Calculated properties

formula  case  method  remark  result
a-InGaZnO (In:Ga:Zn = 3:1:1)  nearest metal to an H on metal at an O vacancy holding one H (charge +1)  r²SCAN ΔSCF  not checked against measurements; a learned potential made the glass; without the cell's charged background, about 0.2 eV higher per unit of positive charge; some sites include a lasting rearrangement of the glass  mean In 3d core-level binding-energy shift over 5 In sites (relative to the In mean in the defect-free film) 0.11 eV; In 3d XPS binding-energy shift from the element's average in the defect-free film (lowest of 5 sites occupied by In) -0.16 eV; XPS binding-energy shift of In 3d from the indium average in the defect-free film (highest value among 5 sites where the probed atom is In) 0.29 eV
the reaction AlH(Me-amd)* → Al(Me-amd)* + H* on Al/Ni-terminated NiAl(110)  Me-amd: N,N'-dimethylacetamidinate  harmonic transition-state theory on RPBE//rev-vdW-DF2  -  log10(k_f/s⁻¹) at 200 °C 12.2; log10(k_f/s⁻¹) at 300 °C 12.4; log10(k_f/s⁻¹) at 400 °C 12.5; 300 °C reverse rate constant per site at unit coverages, log10(k/s⁻¹) 11.4
GaN (gallium mononitride)  missing Ga atom, spin state with total moment 3 μB for defect charge 0 and 2 μB for defect charge -1  r2SCAN  the spin is unsure; such values missed their lab check  lattice relaxation energy in charge state 0, starting from the relaxed structure of charge state -1 0.37 eV; S_HR in charge state 0, from the geometry of charge state -1 9.2; effective mode energy in charge state 0, one-dimensional 0/-1 configuration coordinate 30 meV; lattice relaxation energy in charge state -1, starting from the relaxed structure of charge state 0 0.36 eV; S_HR in charge state -1, from the geometry of charge state 0 7.9; effective mode energy in charge state -1, one-dimensional 0/-1 configuration coordinate 34 meV
clean Mo(110) surface after uptake of 1.2 S atoms/nm²  lateral cell area of 0.84 nm²  r²SCAN+rVV10  this method missed its lab check on level shifts  work function 4.75 eV; work-function difference, modified minus unmodified surface 0.09 eV